Computed values

harmonic transition-state theory on optB88-vdW//rev-vdW-DF2 run on the reaction COOH* → COH* + O* on Mo(321) (remark: the same calculation in rev-vdW-DF2 missed its lab check on barriers) finished: log₁₀ of the forward rate constant kf (s⁻¹) at 200 °C = 6.8, log₁₀ of the forward rate constant kf (s⁻¹) at 300 °C = 7.8, log₁₀ of the forward rate constant kf (s⁻¹) at 400 °C = 8.5, log₁₀(k_−1/s⁻¹), reverse step, per site with θ = 1 for each reacting adsorbate, T = 300 °C = -3.1